1. SnHfTe4, ultrathin sheet: HSEsol (remark: doubtful: this k-mesh is coarse for a metal) E_vac − EF 5.5 eV
2. HfSeTe, ultrathin sheet: DFT (PBEsol) E_vac − EF 4.8 eV
3. GaAgSSe, ultrathin sheet, in the unit cell of InGaSSe: DFT (PBEsol) (remark: doubtful) E_vac − EF 5.0 eV
4. HfSe2, sheet, on the lattice of NbSe2: WC E_vac − EF 5.2 eV